1. Sr5RhAg2 (C2/c, no. 15): DFT-r2SCAN average Bader volume per Sr atom 26.3 Å3, average Bader volume per Rh atom 47.2 Å3, average Bader volume per Ag atom 53.3 Å3
2. Rb2Li2ThO4 (C2/m, no. 12): r²SCAN shifted to the HSE06 gap refractive index extrapolated to infinite wavelength 1.78, optical dielectric constant 3.17, refractive index at 589 nm 1.81, optical anisotropy Δn in the long-wavelength limit 0.043, birefringence (λ = 589 nm) 0.046, reciprocal dispersive power 42
3. Cs3CePu2Te6 (C2/m, no. 12): r²SCAN+rVV10 magnetization 0.26 T
4. Ni8Sn2Ge (Immm, no. 71): DFT-r2SCAN Bader partial charge averaged over Ni sites -0.13 e, Bader partial charge averaged over Sn sites 0.46 e, Bader partial charge averaged over Ge sites 0.15 e
5. SrGaOsO6 (P312, no. 149): DFT-r2SCAN electron effective mass m* 3.00 m_0
6. ordered Rb0.5K0.5LiS (P4mm, no. 99): DFT-r2SCAN heat of formation -1.40 eV per atom
7. Ra3GaN3 (P6_3/m, no. 176): r²SCAN+rVV10 interband absorption onset energy 0.53 eV, solar energy absorption of an opaque layer 74 %, visible light transmittance of a 10 nm film 63 %, spectral width of the hyperbolic regime 0.00 eV, mean imaginary part of the interband dielectric function from 800 to 2500 nm 2.9
8. Pb(XeF2)3(AsF6)2 (C2/m, no. 12): r²SCAN+rVV10 Bader partial charge averaged over Pb sites 1.74 e, Bader partial charge averaged over As sites 3.26 e, Bader partial charge averaged over Xe sites 1.28 e, Bader partial charge averaged over F sites -0.67 e
9. BaY2Zn6 (P6/mmm, no. 191): DFT-r2SCAN atomic volume 21.9 Å3/atom
10. Cu2TaF8 (P-3m1, no. 164): r²SCAN+U minimum tantalum–fluorine bond distance d_min 1.90 angstrom, minimum copper–fluorine bond distance d_min 1.99 angstrom
11. BaSi6ON8 (Imm2, no. 44): DFT-HSE06 calculated band gap 5.62 eV
12. C11H11NO5 (P-1): DFT-HSE06 calculated smallest direct gap 3.83 eV, calculated band gap including spin-orbit coupling 3.77 eV
13. Ca2MgPt3Ga4 (P-4m2, no. 115): DFT-r2SCAN volume-normalized absorption cross section of a small nanosphere in water (400–700 nm) 30 μm²/μm³, volume-normalized absorption cross section of a small nanosphere in water (700–1350 nm) 4.2 μm²/μm³
14. Ca2Mg12In7 (P-3, no. 147): DFT-r2SCAN minimum magnesium–indium bond distance d_min 2.92 angstrom, minimum calcium–indium bond distance d_min 3.34 angstrom
15. ordered Rb0.75Na0.25Br (Cmmm, no. 65): r²SCAN with spin–orbit coupling E_g (r2SCAN+SOC) 4.63 eV
16. Ca2Au3Zn4In (P-4m2, no. 115): DFT-r2SCAN reflectance at 450 nm 67 %, reflectance at 550 nm 75 %, reflectance at 633 nm 77 %, reflectance at 650 nm 76 %
17. Ba3NpN4 (Pmn2_1, no. 31): DFT-r2SCAN energy above the convex hull 6 meV/atom, cohesive energy (E_coh) 4.71 eV per atom, mass per unit volume 7.10 g/cm3, formation energy per atom including spin-orbit coupling -1.028 eV per atom
18. Fr2Rb3F6 (C2/m, no. 12): DFT-r2SCAN magnetization M 0.09 μB per atom
19. C14H4N2O8Pb2 (C2/c, no. 15): r²SCAN+rVV10 minimum carbon–hydrogen bond distance d_min 1.08 angstrom, minimum carbon–oxygen bond distance d_min 1.25 angstrom, minimum carbon–nitrogen bond distance d_min 1.33 angstrom, C–C nearest-neighbor distance 1.39 angstrom, minimum lead–oxygen bond distance d_min 2.44 angstrom
20. filled beta-Mn-type Mo3Rh2N: DFT-r2SCAN free-carrier plasma frequency 2.10 eV, Fermi velocity v_F (rms) 1.56 ×10⁵ m/s, ρλ 18.9 ×10⁻¹⁶ Ω m²
21. RbThBS4 (P2_1/m, no. 11): DFT-r2SCAN electron effective mass m* 2.80 m_0
22. BaCa2(PO4)2 (R-3, no. 148): DFT-r2SCAN electron density-of-states effective mass 6.1 m_0, CB effective density of states at 300 K 3.8e+20 per cm³, spacing of the two lowest CBs 0.00 eV, hole effective mass 6.3 m_0, m_h* (DOS) 14 m_0, effective density of states for holes at T = 300 K 1.3e+21 per cm³
23. ZrTa3Ru4 (Pmmm, no. 47): DFT-r2SCAN volume-normalized absorption cross section of a small nanosphere in water (400–700 nm) 8.3 μm²/μm³, volume-normalized absorption cross section of a small nanosphere in water (700–1350 nm) 6.3 μm²/μm³
24. KYP2S6 (P-1, no. 2): DFT-r2SCAN incompressibility 25 GPa